Simulation summary

Crystal	Space group	Case	Method	Remark	Result
Se4SnZr	-	2D sheet	optB88-vdW	-	mean density of states in a window of roughly ±0.2 eV centred on E_F 0.232 states/eV per atom
BaCaOS	#160	-	revTPSS	-	calculated smallest direct gap 2.640 eV
Cu2ScN2I	I-4m2	-	DFT-PBE	-	mean atomic volume 14.7 Å^3/atom
chloromagnesite (Cl2Mg)	-	-	optB88-vdW	-	arithmetic mean of the Voigt and Reuss shear moduli 12.77 GPa; E_Hill 32.50 GPa; elastic constant C11 68.69 GPa; elastic constant C12 16.94 GPa; elastic constant C13 9.20 GPa
GeSb2S4	-	sheet, +1% biaxial strain in its plane	DFT (r2SCAN)	doubtful	E_vac − E_CBM 4.96 eV
Br2HfMnO2	#25	+3.6% [010] uniaxial strain, lateral dimensions fixed	rev-vdW-DF2	-	calculated energy band gap 1.54 eV
cotunnite-type BaI2	-	-	PBE+D4	doubtful: it includes the strain energy of another functional's geometry	ΔE (vs. P-62m phase) -1.85 meV atom⁻¹
Zn2GeHfO6	R3	-	MACE-MPA-0+D3(BJ) (machine-learned potential)	without LO-TO splitting	highest phonon wavenumber at q = 0 (without LO–TO splitting) 657 cm⁻¹